- interstitial H in the near-interface region of the Al2SiO5/GaN(0001) system, amorphous Al2SiO5 side of interface 1, 5.0 Å in, GaN Ga face (0001), bonds to 1 O when q = +1, to 1 Si when q = -1: HSE06 (remark: one site in one model; one charge is only metastable; the H stays a proton, with its electrons on the stack's own atoms; this method missed its lab check; includes rebonding) Franck–Condon (vertical) charge transition level, 0 → +1, above the GaN valence band edge 1.51 eV, Franck-Condon shift in the final state of the 0 → +1 charge transition 3.86 eV, ΔQ (+1/0) 14.2 amu^½ Å